r²SCAN gives 6H-SiC in P63mc, hexagonal (started as P63mc) an energy per atom referenced to the P3m1 structure of -0.30 meV per atom.